Computed values

Crystal  Space group  System  Theory  Remark  Result
gaseous RuH2(SiH2Cl)Cl(PF3)3  -  -  ωB97X-D3(BJ)  -  permanent dipole moment 2.97 D
rhombohedral AlLaO₃  R3̄c  nitrogen–strontium defect pair (N_O–Sr_La), charge +2, atom: Sr with 11 O at 2.54 to 3.04 Å, 1 N at 2.64 Å and 2 Al at 3.16 to 3.21 Å, part of the defect  HSE06 ΔSCF on r²SCAN geometries  such values missed their lab check, which had only other elements  ΔEB(Sr 3d) relative to Sr_La (q = -1) 0.55 eV
substitutionally Zn-doped Σ5 (210)[001] symmetric tilt GB in fcc Cu  -  one zinc atom for every 0.14 nm² of grain boundary, elongated normal to it at 0 K with transverse dimensions constrained, 30-site bicrystal of least width 3.6 Å, boundaries separated by 12 Å, strain based on the clean bicrystal's length, positive values tensile  r²SCAN  -  normal stress at 0% elongation -1.9 GPa; normal stress at 3% elongation 3.4 GPa; normal stress at 6% elongation 7.7 GPa; normal stress at 9% elongation 11.6 GPa; normal stress at 12% elongation 14.7 GPa; normal stress at 15% elongation 16.9 GPa
TaP  I41md  free-standing 0.57 nm thick (001) film, 4 atomic layers, unlike faces with the top one Ta-terminated, with 9 Cl atoms/nm² adsorbed in an ordered layer on the top face  r²SCAN  -  relaxed interlayer spacing d_1,2 (layers numbered from the top) 0.970 Å; relaxed interlayer spacing d_2,3 (layers numbered from the top) 1.890 Å; relaxed interlayer spacing d_3,4 (layers numbered from the top) 0.984 Å
NiAl intermetallic  Pm3̄m  vacancy-assisted potassium migration, Al-substitutional, in a pair with V_Al, rich limits at Δμi = 0 or zero vacancy formation energy, whichever is reached first, without other compounds  RPBE on r²SCAN geometries  the same calculation in r2SCAN missed its lab check; diffusion in real samples may be far faster  Ea for diffusion, equilibrium cv, Ni-rich 2.11 eV; Ea for diffusion, equilibrium cv, Al-rich 3.15 eV
Ni/Si-terminated NiSi(111) with F at the transition state for inward diffusion  -  axes b < a < c, the most weakly bound atom of an adsorbed layer of 10.4 F atoms/nm² (8 per cell), with the others left on the surface, between its most stable site up to 2.15 Å deep and that 2.15 to 4.3 Å deep  rev-vdW-DF2  the saddle leads to a state with a displaced host atom  smaller of the two fluorine normal-mode frequencies transverse to the reaction path with the host immobilized 189 cm⁻¹; higher frequency of the two F modes orthogonal to the reaction coordinate in a rigid host 402 cm⁻¹
an O vacancy with added H near the interface of amorphous La2O3 on amorphous HfO2  -  0.5 Å into the amorphous HfO2 from interface 1  r²SCAN  one site in one model; a metastable level in HSE06; the glass itself may hold the carrier; the passivant doesn't stay bonded at the defect; includes a wider rearrangement of the stack; the same calculation in HSE06 missed its lab check  (+3/+2) charge transition level above the VBM of amorphous La₂O₃ 3.29 eV; (+2/+1) charge transition level above the VBM of amorphous La₂O₃ 0.48 eV
gaseous Ni(NH2NH)(dmap)  -  dmap: 1-dimethylamino-2-propoxide  PBE0-D3(BJ)//ωB97X-V  -  ET − ES 13.1 kJ/mol
a-SnO₂  -  reaction Sn-O + H2O → Sn-OH + H-O of one molecule with one Sn-O bond, attack on the Sn of an SnO5 unit at one 2.05 Å bond chosen for a low saddle point, leaving O shared by 3 Sn at 106° and 126° to that bond  r²SCAN+rVV10  barely checked against measurements; a learned potential made the glass; other bonds change too; probably about 0.2 eV too low, to judge by coupled cluster on molecules; the search is unsure in glasses with a metal; the attacked bond doesn't fully break  transition state energy ETS (referenced to the free gas and pristine glass) -0.77 eV
m-HfO₂  -  barium–titanium defect pair (Ba_Hf–Ti_Hf), charge -3, spin 1/2, about C1 symmetry, nucleus: Hf with 7 O at 2.06 to 2.21 Å, 3.2 Å from the atom with the most spin  DD-PBE0 on HSE06 geometries  hardly checked against measurements for such a metal; the isotropic part lacks core polarization  ¹⁷⁷Hf isotropic hyperfine parameter a_iso 16.8 MHz; dipolar ¹⁷⁷Hf hyperfine coupling constant T (A∥ = a_iso + 2T) 0.30 MHz
amorphous SiO₂ surface carrying 4.1 × 10¹⁴ OH/cm²  -  band of the N-C stretch of CH3 bonded to N (mixed with the C-C stretch of CH3 bonded to C; the lower in wavenumber of 2 such; one mode per cell) at the reacting site before the step (O)2Hf(NEtMe)2* + H2O → (O)2Hf(NEtMe)(OH)* + HNEtMe (earlier: Hf(NEtMe)4 binds at O-H and loses NEtMe as HNEtMe, then the grafted group loses NEtMe as HNEtMe to another O-H), A_cell = 1.5 nm²  rev-vdW-DF2  one small patch, and a learned potential made the glass  bond length averaged over the stretching bonds 1.460 Å
uncoated GaN(101̄0) substrate  -  ordered monolayer of the carboxylic acid C7H5F9O2 (R-COOH → RCOO* + H*, R = 1H,1H,2H,2H-perfluorohexyl, H* on a surface anion), 1-molecule cell, 2.03 molecules/nm²  rev-vdW-DF2  -  number of gauche defects in the chains 0 per cell; mean count of surface attachment bonds 2 per molecule; average O–Ga bond length (molecule–surface) 2.00 Å
isolated W adatom on Au(111) under 1.5% biaxial tensile strain  -  -  r²SCAN+rVV10  -  closest Au separation at the diffusion saddle point (lowest-barrier hop) 2.56 Å; height above the topmost atom of the clean surface at the saddle point of the lowest-barrier hop 1.76 Å; net atomic charge from Bader analysis at the saddle of the easiest hop 0.73 e; magnitude of the adatom's Hirshfeld spin moment at the transition state of the lowest-barrier hop 3.42 Bohr magnetons
Cl at an interstitial site in amorphous In-Ga-Zn oxide (In:Ga:Zn = 3:2:1 at. ratio)  -  -  HSE06 (relaxed in HSE06)  a learned potential made the glass; not checked against measurements; a lower hop is often missed; one hop doesn't show how mobile it is  σ_site of the lowest single-jump barrier for Cl migration, charge -1 0.60 eV
α-AlF3(01-12) at its sixfold site  -  reaction Al* + PEt3(g) → Al(PEt3)* at a top Al atom (originally bonded to 6 F), 1.92 nm² cell  r²SCAN+rVV10  not checked against measurements; a state may be metastable  ligand-uptake reaction energy -2.01 eV
GaAlAs₂ (P-4m2) doped with zinc to 3.4×10²⁰ cm⁻³ (3.12% of the gallium sites)  -  ordered alloy supercell, periodic charge-neutral doping, pristine r2SCAN lattice constants, SOC not included  LAK on r²SCAN geometries  the same calculation in HSE06 missed its lab check  optical effective mass along c of the undoped host in the rigid-band approximation at the same hole concentration 0.482 m₀; m_opt,⊥c of the pristine host under rigid-band hole doping to the same carrier concentration 0.484 m₀
reaction TiCp2* + H* → Ti(Cp)* + CpH* on Si/Ti-terminated C54-TiSi2(131) (axes a < b < c)  -  -  harmonic transition-state theory on RPBE//rev-vdW-DF2  an adsorbate's ring lies on the surface, and has nearly left its metal; only an estimate, as no saddle converged  log10 of the forward rate coefficient in s⁻¹ per surface site at 200 °C, for unit coverages of the reactants -5.8; log10 of the forward rate coefficient in s⁻¹ per surface site at 300 °C, for unit coverages of the reactants -2.3; log10 of the forward rate coefficient in s⁻¹ per surface site at 400 °C, for unit coverages of the reactants 0.1
a-Si₂N₂O with coverages of 1.7 nm⁻² for NH₂, 3.4 nm⁻² for OH and 3.4 nm⁻² for NH  -  etch step (*N)(*O)2Si(NH2) + HF(g) + NH3(g) → (*N)(*O)2SiF + NH3(g) + NH3(g) (HF replacing NH2, with NH3 as the proton's relay), Si site with initial bond lengths Si-O 1.63, 1.64 Å and Si-N 1.71, 1.72 Å, breaking the 1.71 Å bond, 1.18 nm² cell  RPBE//r²SCAN+rVV10  r2SCAN+rVV10 missed its lab check on barriers; a higher saddle may lie on the way; its edge-sharing tetrahedra may be unusually reactive; one patch of a glass that a learned potential made; one site of one small amorphous model; the saddle covers only a later part of the step; the saddle covers only part of the step; the saddle may be that of another motion; the surface is metastable, as it has a lower form  backward barrier from the surface-bound products 1.06 eV
polar orthorhombic (Pca21) ZrO2 with V on 12.5% of the cation sites and N on 6.25% of the anion sites  -  stress-free, one quasi-random Zr28V4O60N4 cell, uniform polarization reversal with the polar and spacer layers swapping roles  HSE06 on r²SCAN+rVV10 geometries  not checked against measurements; the polar phase is strongly distorted; a more distorted form of the stress-free polar phase is lower  polarization switching barrier 23.8 meV per formula unit
rutile GeO2  P42/mnm  Cr on Ge's site, charge -1, spin 3/2, about D2h symmetry, nucleus: Ge with 6 O at 1.84 to 1.92 Å, 2.86 Å from the atom with the most spin, mean of 2 alike  DD-PBE0 on HSE06 geometries  -  ⁷³Ge quadrupolar coupling constant -24.5 MHz; Voronoi spin population of the atom 0.006 electrons
bare (100)-oriented germanium surface with asymmetric dimers in a primitive (2×2) pattern  -  N atom (bonded to 2 C and Si, and to Ge of the surface; one of 2 alike) of intact adsorbed SiH(NMe2)3, θ = 0.78 nm⁻²  PBEsol ΔSCF on r²SCAN+rVV10 geometries  its lab check passed, but had no case like this  N 1s binding energy (referenced to the vacuum level of the adsorbate-free surface, calibrated to one measured line) 405.10 eV
reaction Al(C2H5)* → Al* + C2H5* on Al-terminated Al3Ti(110) precovered with 10.7 C per nm²  -  lateral cell area: 1.4 nm²  RPBE//rev-vdW-DF2  the surface itself rearranges; the layer has a lower arrangement that the search missed; may include a further rebuilding of the surface  forward activation barrier from the adsorbed reactant 0.81 eV
amorphous phase of In-Ga-Zn-O with 2:3:1 cation stoichiometry  -  O atom (neighbours Ga at 1.86 Å (which has 4 O), Ga at 1.91 Å (4 O), In at 2.13 Å (5 O)), quenched structure 7 without defects, reorganized into a lower-energy form, spectrum broadened by 1 eV, energy scale aligned using the measured ZnO peak  LAK with a full core hole on r²SCAN geometries  such values missed their lab check; a learned potential made the glass  E_onset (O K-edge, σ = 0.25 Mb) 532.66 eV; spectral centroid Ec of the oxygen K-edge absorption in the range 528 to 548 eV 538.46 eV; energy position of peak 1 of 2 in the O K-edge X-ray absorption near-edge structure 534.5 eV; energy position of oxygen K-edge XANES peak 2 of 2 547.0 eV
gaseous SiMe3(OAc)  -  name: (acetato)trimethylsilane  CCSD(T)//ωB97X-D3(BJ)  not checked against measurements  vertical ionization potential 10.29 eV; adiabatic IP 9.04 eV